Computed values

Formula & Symmetry & Method & Largest spin moment within a sphere [μB] \\
\hline
CePdTl & P-62m & DFT (r2SCAN) & 0.98 \\